{"formula": "Al2PSb", "sg": "P-4m2, No. 115", "case": "ε_[100] = -2.4%, uniaxial", "xc": "DFT-PBE", "lowest optical phonon at the zone centre (negative if imaginary) [cm⁻¹]": 95.89}
{"formula": "TiGeSiO6", "sg": "P2, No. 3", "xc": "PET-OMAD-S (machine-learned potential)", "volume [Å³ per atom]": 16.7}
{"formula": "Pb2SrBaO6", "sg": "Imm2, No. 44", "case": "applied [100]–[010] shear of +4.5%", "xc": "WC", "calculated smallest direct gap [eV]": 0.438}
{"formula": "SnZrSr2O6", "sg": "P4/m, No. 83", "case": "(110) plane strained biaxially by -1%", "xc": "PET-OMat-S (machine-learned potential)", "volume [Å³ per atom]": 13.8}
{"formula": "TiVSnS6", "case": "sheet, -2% biaxial strain in its plane", "xc": "DFT-PBEsol", "work function [eV]": 5.77}
{"formula": "Heusler ZnNi2Ge", "case": "3 GPa", "xc": "rev-vdW-DF2", "volume [Å³ per atom]": 11.9}
{"formula": "Pb6SSe5", "sg": "Cm", "xc": "vdW-DF-cx+U", "mean electron mass [electron masses]": 0.24}
{"formula": "LiAgCl2", "sg": "R-3m, No. 166", "case": "uniaxially strained by +1% along [0001], zero transverse strain", "xc": "PBE+D3", "calculated smallest direct gap [eV]": 3.061}
{"formula": "SnSiS4", "sg": "C2, No. 5", "xc": "DFT-PBEsol", "density [g/cm³]": 2.856, "mean distance to the nearest neighbour [Å]": 2.200, "lattice constant a [Å]": 5.609, "lattice constant b [Å]": 11.09, "lattice constant c [Å]": 10.30, "β of the conventional cell [°]": 92.85}
{"formula": "Co8NbAl2Ti", "sg": "R3m, No. 160", "xc": "DFT-PBEsol", "energy of formation [eV per atom]": -0.25}
{"formula": "ZrPbN2", "sg": "P3m1, No. 156", "case": "4.5 GPa", "xc": "PBE+D3(BJ)", "volume [Å³ per atom]": 18.0}
{"formula": "AlCuPt2", "sg": "P4/mmm, No. 123", "case": "ε_[001] = +1.2%, uniaxial", "xc": "DFT-PBEsol", "mean transverse strain [%]": -0.445}